Computed values

formula & system & theory & remark & result \\
\hline
adsorbate-free Ir (111) facet & surface Ir atom (bonded to 9 Ir, and to C and Mo of the adsorbate; 0.2 Å above the adsorbate-free surface's top heavy atom) beside reacted Mo(CO)6 (split into C4MoO4 (on Ir) and 2 × CO (on Ir)), adsorption density 0.98 nm⁻² & r2SCAN+rVV10 & other products may be lower & minimum Ir–Ir bond length 2.69 Å; upper end of the Ir–Ir bond-length range 2.82 Å; Ir–C(ads) bond length 2.07 Å; Ir–Mo(ads) bond length 2.71 Å \\
Ru(cyclo[CH$_{2}$CHCHCHCHCH])(CO)$_{3}$* on the Ru(10$\bar{1}$5) surface & - & rev-vdW-DF2 & - & shortest bond from adsorbate Ru to surface Ru 2.55 Å; smallest bond length between C of the adsorbate and Ru of the surface 1.95 Å; smallest bond length between O of the adsorbate and Ru of the surface 2.28 Å; length of the longest C-C bond within the adsorbed species 1.52 Å; longest Ru-C bond length in the adsorbate 2.22 Å; longest C-O bond length in the adsorbate 1.23 Å \\